amorphous ZrF4, reaction Zr* + F* + Al(CH3)3(g) → Zr(CH3)* + AlF(CH3)2(g) at a top Zr atom (originally bonded to 6 F), 1.39 nm² cell / rev-vdW-DF2//r²SCAN+rVV10 (remark: not checked against measurements; one site of one small amorphous model) / energy change on ligand uptake: 0.34 eV
clean (-111)-oriented slab of monoclinic HfO2, reaction Hf(CH3COO)3* + CH3COOH(g) → Hf(CH3COO)4* + H* (on O) at a top Hf atom (originally bonded to 6 O), 1.31 nm² surface cell / RPBE//r²SCAN+rVV10 (remark: not checked against measurements; a state may be metastable; crowded by its periodic images; the last uptake includes an O atom's return to its site) / energy change on ligand uptake: -0.59 eV
fluorinated wurtzite ZnO(10-10), with 11.9 F per nm², reaction ZnCl* + F* + SiCl4(g) → ZnCl2* + SiFCl3(g) at a top Zn atom (originally bonded to 4 F and 1 O), 1.34 nm² cell / ωB97M-V//r²SCAN+rVV10 (remark: not checked against measurements; a state may be metastable; the surface is metastable, as it has a lower form) / energy change on ligand uptake: -0.96 eV
clean bixbyite In2O3(111), reaction In* + HCOOH(g) → In(HCOO)* + H* (on O) at a top In atom (originally bonded to 5 O), 1.78 nm² surface cell / HSE06-D3(BJ)//r²SCAN+rVV10 (remark: not checked against measurements; a state may be metastable) / energy change on ligand uptake: -2.19 eV